Calculated properties

crystal & space group & case & method & remark & result \\
\hline
Y4CSn2 & I4/mmm & neutral Sn vacancy, 35-atom cell & HSE06 & - & calculated gap between the highest occupied and lowest unoccupied levels 0.000 eV \\
γ′-Ni3Al & Pm-3m & neutral Ni vacancy, 32-atom cell, Ni-rich & r2SCAN & - & E$_f$ 1.88 eV \\
Ti$_5$PdSb$_2$ & I4/mcm, no. 140 & - & SG4 & doubtful: it includes the strain energy of another functional's geometry & enthalpy of formation -0.56 eV per atom \\
Ti$_8$C$_5$ & R$\bar{3}$m, no. 166 & Zn on the Ti site (ZnTi) (3-fold site), substitution level 1/16 & r2SCAN & - & D(E) averaged from about 0.4 eV below to about 0.4 eV above E$_F$ 0.479 states/eV per atom \\
Mg$_3$Hf$_2$TiN$_6$(1 0 0) surface & C2/m, no. 12 & slab thickness = 6.6 Å & PBEsol & - & calculated electronic band gap 0.73 eV \\
Ti$_9$In$_3$O$_2$ & P$\bar{3}$m1, no. 164 & Zr on the Ti site (ZrTi) (13-fold site), substitution level 1/18 & PBEsol & - & D(E) averaged from about 0.4 eV below to about 0.4 eV above E$_F$ 1.015 states/eV per atom \\
MgTaIr$_2$(1 1 0) surface & P4/mmm, no. 123 & slab thickness = 6.3 Å & PBEsol & - & surface energy per unit area 2.41 J/m² \\
TaAl$_6$(1 0 1) surface & I4/mmm, no. 139 & slab thickness = 8.4 Å & HSE06 & - & E$_{vac}$ − E$_F$ 3.98 eV \\
MoSn$_2$ & I4/mcm, no. 140 & Ge on the Sn site (GeSn), substitution level 1/16 & PBEsol & - & substitution energy E$_{sub}$ 0.17 eV \\
cation-ordered rocksalt Li$_3$NbO$_4$ & - & Al on the Nb site (AlNb), substitution level 1/4 & r²SCANh & - & calculated widest DOS gap near the Fermi level E$_F$ 3.311 eV; calculated gap between the highest occupied and lowest unoccupied levels 1.665 eV; cell spin magnetic moment 2 μ_B; largest on-site spin moment 0.584 μ_B \\
Ni5Sn & Cmmm & - & PBEsol & - & D(E) averaged from about 0.2 eV below to about 0.2 eV above E$_F$ 1.405 states/eV per atom; modulus of rigidity (Hill average) 73.95 GPa; aggregate Young's modulus Y (VRH) 197.7 GPa; largest on-site spin moment 0.000 μ_B; ν$_{VRH}$ 0.337; aggregate compressional wave velocity V$_P$ 5.559 km s⁻¹ \\
Ge$_2$SnTe$_4$ & P$\bar{1}$, no. 2 & Bi on the Ge site (BiGe), substitution level 1/10 & PBEsol & - & D(E) averaged from about 0.4 eV below to about 0.4 eV above E$_F$ 0.402 states/eV per atom \\
K2MnCl4Br2 & I4/mmm & Re substituting for Mn, 1 in 4 & r²SCAN+rVV10 & - & substitution energy E$_{sub}$ 1.53 eV \\
HfTi$_2$N$_2$(0 1 0) surface & Immm, no. 71 & slab thickness = 4.1 Å & r2SCAN & - & E$_{vac}$ − E$_F$ 2.87 eV \\
TaVRuAl & F$\bar{4}$3m, no. 216 & neutral Ta vacancy (Vac$_\text{Ta}$), 32-atom supercell, referenced to the pure elements & MS0 & doubtful: it includes the strain energy of another functional's geometry & E$_f$ 3.73 eV \\
Y$_2$Sc$_4$AlIn$_3$N$_{10}$ & C2, no. 5 & - & LDA & doubtful & CBM effective mass 0.56 m_e \\
Y$_2$FeC$_2$(0 0 1) surface & C2/m, no. 12 & slab thickness = 22.5 Å & MACE-MPA-0 (machine-learned potential) & - & surface energy per unit area 1.76 J/m² \\
Sc$_2$ZrNiAu$_2$Al$_3$(0 1 0) surface & Amm2, no. 38 & slab thickness = 12.5 Å & r²SCAN+rVV10 & - & D(E) averaged from about 0.2 eV below to about 0.2 eV above E$_F$ 0.664 states/eV per atom \\
AlAsSiS & P3m1 & sheet, 3 layers & HSEsol & - & calculated electronic band gap 0.92 eV \\
CaAu$_2$In$_2$(1 0 0) surface & I4/mmm, no. 139 & slab thickness = 4.3 Å & HISS & - & calculated electronic band gap 0.00 eV \\
YRhSb & F$\bar{4}$3m, no. 216 & La on the Y site (LaY), substitution level 1/8 & r2SCAN & - & D(E) averaged from about 0.4 eV below to about 0.4 eV above E$_F$ 0.879 states/eV per atom \\
SrAgP & P6$_3$/mmc, no. 194 & Ca on the Sr site (CaSr), substitution level 1/18 & HSE06 & - & substitution energy E$_{sub}$ 0.19 eV \\
Sr2Pd & I4/mcm & (100) surface, 11.1 Å film & r²SCAN+D3(BJ)-ATM & - & D(E) averaged from about 0.2 eV below to about 0.2 eV above E$_F$ 0.508 states/eV per atom \\
Al5NAs4 & Cm & - & r²SCAN+D4 & doubtful & CBM effective mass 0.18 m_e \\